monoclinic HfCl4 (P2/c) | LDA (remark: doubtful: the differences between the cells may be largely numerical noise or rounding) | electron effective mass 2.55 m_e
tetragonal NaReO4 (I4_1/a) | r²SCAN | electron effective mass 2.98 m_e
rhombohedral SnGeSb4S8 (R-3m) | LDA | electron effective mass 0.22 m_e
moissanite-6H (SiC), biaxially strained by +1% in the (0001) plane | PBEsol | electron effective mass 0.49 m_e [measured: unstrained SiC (6H, P63mc): electron mass 0.69 m_e]
HfTiO4 (P-4m2), at 12 GPa | r²SCAN (remark: doubtful) | electron effective mass 1.11 m_e
tetragonal Sr2ZrTiO6 (P4/mcc) | GLLB-SC (remark: doubtful) | electron effective mass 1.04 m_e
InGaS2 (P-6m2) | rSCAN | electron effective mass 0.19 m_e
phosgenite-type Pb2CO3Br2 | LAK | electron effective mass 0.53 m_e
CaCd2ZnO4 (P1) | PBEsol | electron effective mass 0.16 m_e
rhombohedral ScInAl2O6 (R3), biaxially strained by -2% in the (0001) plane | PBE | electron effective mass 0.44 m_e
MgPbF4 (Pmn21) | LDA | electron effective mass 1.33 m_e
BaCu2SnSe4 (Ama2) | PBE | electron effective mass 0.12 m_e
hexagonal AlGa3B4N4P4 (P-6m2), biaxially strained by +2% in the (0001) plane | PBE+D3(BJ) (remark: doubtful: the gap is so narrow that the bands may be inverted) | electron effective mass 0.12 m_e
monoclinic ordered AlP0.875As0.125 (Cm) | GLLB-SC (remark: doubtful) | electron effective mass 0.24 m_e
Sn2Ge2STe3 (Cm) | PBE (remark: doubtful) | electron effective mass 0.35 m_e
tetragonal Ga4Al2P3Sb3 (P-4m2), uniaxial strain ε = -1.2% along [110] | PBE (remark: doubtful: the gap is so narrow that the bands may be inverted) | electron effective mass 0.05 m_e
tetragonal CaGeCl4 (P4/nmm) | optB88-vdW (remark: doubtful) | electron effective mass 0.65 m_e
orthorhombic SrPbTi2O6 (Imm2), uniaxial strain ε = +1.5% along [001] | r²SCAN | electron effective mass 0.82 m_e
cubic perovskite PbSnO3 (Pm-3m) | PBE | electron effective mass 0.23 m_e
orthorhombic La4N2O3 (Pnnm) | PBE | electron effective mass 0.70 m_e
monoclinic H4FeNiO4 (P2/m) | r2SCAN+rVV10 (remark: doubtful) | electron effective mass 1.93 m_e
hexagonal BN (P6_3/mmc), biaxially strained by +0.5% in the (0001) plane | rVV10 | electron effective mass 0.55 m_e
monoclinic Sn2Ge2SeTe3 (Cm) | PBEsol (remark: doubtful: the gap is so narrow that the bands may be inverted) | electron effective mass 0.35 m_e
MnZnCl2Br2 (C2/m) | rVV10 (remark: doubtful) | electron effective mass 1.14 m_e
LiAlS2 (R3m) | PBE | electron effective mass 0.28 m_e
HfZrGe2O8 (I-4m2) | r2SCAN+rVV10 | electron effective mass 0.52 m_e
trigonal ordered MgSe0.25Te0.75 (P3m1) | PBE | electron effective mass 0.20 m_e
InGaN2 (P63mc), at 2 GPa | PBEsol (remark: doubtful: the gap is so narrow that the bands may be inverted) | electron effective mass 0.08 m_e
Ge2SSe (Pmn21) | rev-vdW-DF2 | electron effective mass 0.27 m_e
monoclinic SnPbGe3SiN8 (Pm) | PBE | electron effective mass 0.22 m_e
orthorhombic KScHf2O6 (Amm2) | PBEsol (remark: doubtful) | electron effective mass 2.27 m_e
triclinic CuH4NiO4 (P-1) | rVV10 (remark: doubtful) | electron effective mass 2.24 m_e